DFT results

Calculations on hexagonal CaAgSn [P$\bar{6}$m2, hexagonal] with r2SCAN meta-GGA yield a λ$_{dip}$ (reflectance) of 630 nm and a R$_{min}$ at the reflectivity dip of 47 %.
Calculations on monoclinic Ta$_{2}$Nb$_{3}$ [C2/m, monoclinic] with r2SCAN meta-GGA yield a λ$_{dip}$ (reflectance) of 560 nm and a R$_{min}$ at the reflectivity dip of 47 %.
Calculations on cubic Ti$_{3}$AuO [Pm$\bar{3}$m, cubic] with r2SCAN meta-GGA yield a λ$_{dip}$ (reflectance) of 410 nm and a R$_{min}$ at the reflectivity dip of 34 %.
With r2SCAN meta-GGA, we obtain for cubic Hf$_{4}$Rh$_{12}$P [Im$\bar{3}$m, cubic] a λ$_{dip}$ (reflectance) of 690 nm and a R$_{min}$ at the reflectivity dip of 47 %.
Calculations on orthorhombic Mg$_{2}$AgZn$_{3}$ [Fmmm, orthorhombic] with r2SCAN meta-GGA yield a λ$_{dip}$ (reflectance) of 700 nm and a R$_{min}$ at the reflectivity dip of 66 %.
With r2SCAN+rVV10, we obtain for Ca3YSc3Te8 [R-3m] a λ$_{dip}$ (reflectance) of 450 nm and a R$_{min}$ at the reflectivity dip of 26 %.
Calculations on triclinic KHg [P$\bar{1}$, triclinic] with r2SCAN meta-GGA yield a λ$_{dip}$ (reflectance) of 460 nm and a R$_{min}$ at the reflectivity dip of 9 %.
Calculations on orthorhombic Ru$_{2}$Rh [Cmcm, orthorhombic] with r2SCAN meta-GGA yield a λ$_{dip}$ (reflectance) of 740 nm and a R$_{min}$ at the reflectivity dip of 71 %.
With r2SCAN meta-GGA, we obtain for hexagonal LuOs$_{3}$B$_{2}$ [P6/mmm, hexagonal] a λ$_{dip}$ (reflectance) of 460 nm and a R$_{min}$ at the reflectivity dip of 39 %.
With r2SCAN meta-GGA, we obtain for Zr3PN6 [Cmc21] a λ$_{dip}$ (reflectance) of 530 nm and a R$_{min}$ at the reflectivity dip of 20 %.
Calculations on tetragonal Sr$_{2}$Ir$_{2}$InSi [P4mm, tetragonal] with r2SCAN meta-GGA yield a λ$_{dip}$ (reflectance) of 410 nm and a R$_{min}$ at the reflectivity dip of 37 %.
With r2SCAN+rVV10, we obtain for stannite-type Cu$_{2}$ZnGeTe$_{4}$ a λ$_{dip}$ (reflectance) of 660 nm and a R$_{min}$ at the reflectivity dip of 28 %.
Calculations on rhombohedral YFe [R$\bar{3}$m, rhombohedral] with r2SCAN+rVV10 yield a λ$_{dip}$ (reflectance) of 690 nm and a R$_{min}$ at the reflectivity dip of 46 %.
Calculations on tetragonal MoZn [I4/mmm, tetragonal] with r2SCAN meta-GGA yield a λ$_{dip}$ (reflectance) of 400 nm and a R$_{min}$ at the reflectivity dip of 49 %.
With r2SCAN meta-GGA, we obtain for monoclinic RbNbNiS$_{3}$ [P2$_{1}$/m, monoclinic] a λ$_{dip}$ (reflectance) of 480 nm and a R$_{min}$ at the reflectivity dip of 26 %.
With r2SCAN meta-GGA, we obtain for cubic Pt$_{4}$AuSe$_{8}$ [F$\bar{4}$3m, cubic] a λ$_{dip}$ (reflectance) of 660 nm and a R$_{min}$ at the reflectivity dip of 39 %.
With r2SCAN meta-GGA, we obtain for tetragonal BaCa$_{2}$LaIr [P4/mmm, tetragonal] a λ$_{dip}$ (reflectance) of 700 nm and a R$_{min}$ at the reflectivity dip of 47 %.
With r2SCAN meta-GGA, we obtain for hexagonal Ta$_{4}$AlGeC$_{2}$ [P$\bar{6}$m2, hexagonal] a λ$_{dip}$ (reflectance) of 500 nm and a R$_{min}$ at the reflectivity dip of 42 %.
Calculations on tetragonal SrAu$_{2}$ZnSi [I$\bar{4}$m2, tetragonal] with r2SCAN meta-GGA yield a λ$_{dip}$ (reflectance) of 650 nm and a R$_{min}$ at the reflectivity dip of 57 %.
Calculations on orthorhombic MgAlB$_{4}$ [Immm, orthorhombic] with r2SCAN meta-GGA yield a λ$_{dip}$ (reflectance) of 610 nm and a R$_{min}$ at the reflectivity dip of 47 %.
Calculations on tetragonal Sm$_{2}$NiGa$_{9}$Ge$_{2}$ [P4/nmm, tetragonal] with r2SCAN meta-GGA yield a λ$_{dip}$ (reflectance) of 420 nm and a R$_{min}$ at the reflectivity dip of 60 %.
Calculations on trigonal CuAmSe$_{2}$ [P3m1, trigonal] with r2SCAN meta-GGA yield a λ$_{dip}$ (reflectance) of 540 nm and a R$_{min}$ at the reflectivity dip of 19 %.
With r2SCAN meta-GGA, we obtain for Y4MgRuCu2 [R-3m] a λ$_{dip}$ (reflectance) of 400 nm and a R$_{min}$ at the reflectivity dip of 42 %.
With r2SCAN meta-GGA, we obtain for tetragonal Ca$_{2}$Ag$_{2}$Sn [P4/mbm, tetragonal] a λ$_{dip}$ (reflectance) of 480 nm and a R$_{min}$ at the reflectivity dip of 52 %.